Calculated properties

| formula | space group | functional | remark | K_0 [GPa] |
|---|---|---|---|---|
| Hf₃S₄Se₂ | Cm | PET-OMAD-S+D3(BJ) (machine-learned potential) | - | 45 |
| MoRh2 | Immm | HSE | - | 302 |
| Ba₂Ca₂GaSn | P1̄ | GGA-PBEsol | - | 22 |
| MgSc2HfO6 | R-3 | HSEsol | - | 131 |
| ClCsNaO₂ | Cm | SevenNet-0 (machine-learned potential) | doubtful: it relaxed to a cell whose proportions differ from the given one's by over 8% | 18 |
| Sn4Se2STe | Cmmm | GGA-PBEsol | - | 54 |
| Ca₄OTe₃ | Pm3̄m | LDA | - | 49 |
| Ga₃InSb₄Se₄ | Cm | HSE06+D3(BJ) | - | 28 |